Computed values

tungsten diselenide, 2D form, lattice parameters set to TiSe₂ values | PBEsol | N(E) within ~0.2 eV of EF 0.393 states/eV per atom